DFT results

When intermetallic SnPb [P4/mmm, No. 123] ((1+1) SL) is calculated with DFT-PBE, the volumetric mass density is 9.003 g/cc, the average nearest-neighbor distance is 3.480 Å, the lattice parameter a is 3.480 Å, the unit cell dimension c is 4.963 Å, the mean bond length at the Pb site for 12-fold coordination is 3.490 Å and the mean bond length at the Sn site for 12-fold coordination is 3.490 Å.
When Li4TeSeO6 [P1] (2 + 2 superlattice) is calculated with DFT (LDA), the volumetric mass density is 4.048 g/cc, the average nearest-neighbor distance is 1.845 Å, the lattice parameter a is 5.272 Å, the lattice parameter b is 5.273 Å, the unit cell dimension c is 11.20 Å and the mean bond length at the Te site for 3-fold coordination is 1.892 Å.
We ran DFT-r2SCAN on HfTiSi2 [P21/m] and found that its volumetric mass density is 7.376 g/cc, its average nearest-neighbor distance is 2.524 Å, its lattice parameter a is 5.120 Å, its lattice parameter b is 3.699 Å, its unit cell dimension c is 6.718 Å and its β angle of the conventional unit cell is 90.95 deg.
When Ag2AuAs [Cmcm] is calculated with DFT-PBE, the volumetric mass density is 9.638 g/cc, the average nearest-neighbor distance is 2.559 Å, the lattice parameter a is 8.150 Å, the lattice parameter b is 5.563 Å, the unit cell dimension c is 7.413 Å and the mean bond length at the Ag site for 15-fold coordination is 3.376 Å.
When intermetallic SrPtAl [P-6m2, No. 187] is calculated with DFT-PBEsol, the volumetric mass density is 7.086 g/cc, the average nearest-neighbor distance is 2.766 Å, the lattice parameter a is 4.266 Å, the unit cell dimension c is 4.605 Å and the mean bond length at the Sr site for 12-fold coordination is 3.372 Å.
We ran PBE+D3(BJ) on MoSeS [Pm, No. 6] ((1+1) SL) and found that its volumetric mass density is 6.214 g/cc, its average nearest-neighbor distance is 2.440 Å, its lattice parameter a is 5.564 Å, its lattice parameter b is 3.218 Å, its unit cell dimension c is 6.473 Å and its β angle of the conventional unit cell is 107.4 deg.
When the copper scandium gallium oxide Cu2ScGaO4 [P-6m2, No. 187] ((2+2) SL) is calculated with DFT-PBEsol, the volumetric mass density is 5.413 g/cc, the average nearest-neighbor distance is 1.883 Å, the lattice parameter a is 3.085 Å, the unit cell dimension c is 22.75 Å, the mean bond length at the Sc site for 6-fold coordination is 2.074 Å and the mean bond length at the Ga site for 6-fold coordination is 2.029 Å.
When HfTiCN [P3m1, No. 156] ((1+1) SL) is calculated with DFT (LDA), the volumetric mass density is 9.925 g/cc, the average nearest-neighbor distance is 2.172 Å, the lattice parameter a is 3.052 Å, the unit cell dimension c is 5.234 Å, the mean bond length at the N site for 6-fold coordination is 2.204 Å and the mean bond length at the C site for 6-fold coordination is 2.187 Å.
We ran DFT-PBE on intermetallic HfMgZn4 [Pmma, No. 51] ((2+2) SL) and found that its volumetric mass density is 7.751 g/cc, its average nearest-neighbor distance is 2.712 Å, its lattice parameter a is 5.259 Å, its lattice parameter b is 5.186 Å, its unit cell dimension c is 7.296 Å and its mean bond length at the Mg site for 16-fold coordination is 3.095 Å.
When α-Fe is calculated with DFT-PBEsol, the volumetric mass density is 8.583 g/cc, the average nearest-neighbor distance is 2.412 Å, the lattice parameter a is 2.785 Å and the mean bond length at the Fe site for 8-fold coordination is 2.412 Å. Measurements on it find a density of 7.9 g/cm³ (99.95% pure) and a = 2.866 Å (α).
When HfScV2Al4Sb4 [C222, No. 21] ((1+1) SL) is calculated with DFT-PBEsol, the volumetric mass density is 6.885 g/cc, the average nearest-neighbor distance is 2.758 Å, the lattice parameter a is 5.309 Å, the lattice parameter b is 9.260 Å, the unit cell dimension c is 9.031 Å and the mean bond length at the Sc site for 10-fold coordination is 2.917 Å.
We ran DFT-PBE on PbSnSTe [R3m, No. 160] and found that its volumetric mass density is 6.713 g/cc, its average nearest-neighbor distance is 3.018 Å, its lattice parameter a is 4.387 Å, its unit cell dimension c is 21.62 Å and its mean bond length at the Te site for 6-fold coordination is 3.227 Å.
We ran DFT-r2SCAN on the sodium tantalum niobium oxide Na2TaNbO6 [Pmm2, No. 25] ((2+2) SL) and found that its volumetric mass density is 5.580 g/cc, its average nearest-neighbor distance is 2.032 Å, its lattice parameter a is 3.928 Å, its lattice parameter b is 5.590 Å, its unit cell dimension c is 11.27 Å and its mean bond length at the Nb site for 6-fold coordination is 1.983 Å.
We ran DFT-PBEsol on Fe2Co2NiPt [P4mm] (1 + 1 superlattice) and found that its volumetric mass density is 11.53 g/cc, its average nearest-neighbor distance is 2.482 Å, its lattice parameter a is 2.575 Å, its unit cell dimension c is 10.50 Å, its mean bond length at the Ni site for 12-fold coordination is 2.501 Å and its mean bond length at the Pt site for 12-fold coordination is 2.619 Å.
We ran DFT-r2SCAN on In2Al4As4BiP [P3m1, No. 156] ((1+1) SL) and found that its volumetric mass density is 4.757 g/cc, its average nearest-neighbor distance is 2.501 Å, its lattice parameter a is 4.142 Å, its unit cell dimension c is 20.61 Å, its mean bond length at the P site for 4-fold coordination is 2.500 Å and its mean bond length at the Bi site for 4-fold coordination is 2.766 Å.
We ran DFT-PBEsol on Hf3ZrSiCN2 [P1, No. 1] ((2+2) SL) and found that its volumetric mass density is 10.37 g/cc, its average nearest-neighbor distance is 2.180 Å, its lattice parameter a is 5.669 Å, its lattice parameter b is 5.735 Å, its unit cell dimension c is 7.331 Å and its mean bond length at the C site for 6-fold coordination is 2.294 Å.
We ran DFT-PBEsol on ZnCdC2O6 [R32, No. 155] ((2+2) SL) and found that its volumetric mass density is 4.774 g/cc, its average nearest-neighbor distance is 1.470 Å, its lattice parameter a is 4.790 Å, its unit cell dimension c is 31.28 Å, its mean bond length at the Cd site for 6-fold coordination is 2.289 Å and its mean bond length at the Zn site for 6-fold coordination is 2.113 Å.
When intermetallic AgPb [P4/mmm, No. 123] ((3+3) SL) is calculated with DFT-PBEsol, the volumetric mass density is 11.38 g/cc, the average nearest-neighbor distance is 3.005 Å, the lattice parameter a is 3.431 Å, the unit cell dimension c is 11.72 Å, the mean bond length at the Pb site for 12-fold coordination is 3.377 Å and the mean bond length at the Ag site for 12-fold coordination is 3.042 Å.
When Cd4TeSSe2 [P3m1] (2 + 2 superlattice) is calculated with DFT-r2SCAN, the volumetric mass density is 5.397 g/cc, the average nearest-neighbor distance is 2.640 Å, the lattice parameter a is 4.371 Å, the unit cell dimension c is 28.54 Å, the mean bond length at the S site for 4-fold coordination is 2.600 Å and the mean bond length at the Te site for 4-fold coordination is 2.788 Å.
We ran DFT-PBEsol on Ir and found that its volumetric mass density is 22.67 g/cc, its average nearest-neighbor distance is 2.711 Å, its lattice parameter a is 3.833 Å and its mean bond length at the Ir site for 12-fold coordination is 2.711 Å. Measurements on it find a density of 22.5 g/cm³ (fcc, 293 K) and a = 3.839 Å (fcc, synthetic).
When In6AsPSb4 [P3m1, No. 156] ((2+2) SL) is calculated with DFT-PBEsol, the volumetric mass density is 5.546 g/cc, the average nearest-neighbor distance is 2.706 Å, the lattice parameter a is 4.489 Å, the unit cell dimension c is 43.99 Å, the mean bond length at the As site for 4-fold coordination is 2.687 Å and the mean bond length at the P site for 4-fold coordination is 2.646 Å.
We ran DFT-PBE on BaSrZrSnO6 [Pmmm, No. 47] ((1+1) SL) and found that its volumetric mass density is 6.052 g/cc, its average nearest-neighbor distance is 2.254 Å, its lattice parameter a is 4.194 Å, its lattice parameter b is 5.886 Å, its unit cell dimension c is 5.900 Å and its mean bond length at the Ba site for 12-fold coordination is 2.966 Å.
When intermetallic Co6NiPd [Pmm2, No. 25] ((1+1) SL) is calculated with DFT-PBEsol, the volumetric mass density is 9.812 g/cc, the average nearest-neighbor distance is 2.439 Å, the lattice parameter a is 2.516 Å, the lattice parameter b is 8.051 Å, the unit cell dimension c is 4.334 Å and the mean bond length at the Pd site for 12-fold coordination is 2.527 Å.
When Ga3AlP2SbAs [Cm, No. 8] ((1+1) SL) is calculated with DFT-r2SCAN, the volumetric mass density is 4.482 g/cc, the average nearest-neighbor distance is 2.417 Å, the lattice parameter a is 14.91 Å, the lattice parameter b is 4.005 Å, the unit cell dimension c is 6.934 Å and the β angle of the conventional unit cell is 117.7 deg.
When HfZrTaNbS8 [P2/m, No. 10] ((1+1) SL) is calculated with PBE+D3(BJ), the volumetric mass density is 5.595 g/cc, the average nearest-neighbor distance is 2.484 Å, the lattice parameter a is 6.011 Å, the lattice parameter b is 3.447 Å, the unit cell dimension c is 11.46 Å and the β angle of the conventional unit cell is 90.14 deg.
When KNaTaNbO6 [R3, No. 146] ((1+1) SL) is calculated with DFT-PBE, the volumetric mass density is 5.543 g/cc, the average nearest-neighbor distance is 2.081 Å, the lattice parameter a is 5.669 Å, the unit cell dimension c is 13.95 Å, the mean bond length at the Na site for 6-fold coordination is 2.726 Å and the mean bond length at the K site for 6-fold coordination is 2.798 Å.
When the lithium cadmium boride LiCdB2 [P-6m2, No. 187] ((3+3) SL) is calculated with DFT-PBEsol, the volumetric mass density is 4.839 g/cc, the average nearest-neighbor distance is 2.017 Å, the unit cell dimension c is 9.762 Å and the mean bond length at the Cd site for 3-fold coordination is 2.428 Å.
When LaYNi2C4 [Pmm2] (1 + 1 superlattice) is calculated with DFT-PBE, the volumetric mass density is 6.198 g/cc, the average nearest-neighbor distance is 1.856 Å, the lattice parameter a is 3.806 Å, the lattice parameter b is 4.547 Å, the unit cell dimension c is 6.088 Å and the mean bond length at the La site for 14-fold coordination is 2.887 Å.
We ran DFT-r2SCAN on ZnPbHg2S2Te2 [P3m1, No. 156] ((3+3) SL) and found that its volumetric mass density is 6.705 g/cc, its average nearest-neighbor distance is 2.635 Å, its lattice parameter a is 4.290 Å, its unit cell dimension c is 46.28 Å, its average Zn nearest-neighbor distance is 2.361 Å and its average Pb nearest-neighbor distance is 3.030 Å.
We ran DFT-PBEsol on intermetallic YNiIr [Imma, No. 74] ((1+1) SL) and found that its volumetric mass density is 11.69 g/cc, its average nearest-neighbor distance is 2.684 Å, its lattice parameter a is 5.013 Å, its lattice parameter b is 5.319 Å, its unit cell dimension c is 7.239 Å and its mean bond length at the Ir site for 6-fold coordination is 2.601 Å.
When beta-Mg3As2 [P-3m1, No. 164] is calculated with DFT-PBEsol, the volumetric mass density is 3.520 g/cc, the average nearest-neighbor distance is 2.665 Å, the lattice parameter a is 4.261 Å, the unit cell dimension c is 6.683 Å and the mean bond length at the As site for 7-fold coordination is 2.753 Å. Measurements on it find a = 4.264, c = 6.738 Å (La2O3 type). Measurements on Mg3As2 (phase not stated) find a density of 3.15 g/cm³ (298 K).
We ran DFT-PBEsol on the cobalt nickel telluride CoNiTe4 [P-3m1, No. 164] ((1+1) SL) and found that its volumetric mass density is 8.009 g/cc, its average nearest-neighbor distance is 2.540 Å, its lattice parameter a is 3.798 Å, its unit cell dimension c is 10.43 Å, its mean bond length at the Ni site for 6-fold coordination is 2.548 Å and its mean bond length at the Co site for 6-fold coordination is 2.532 Å.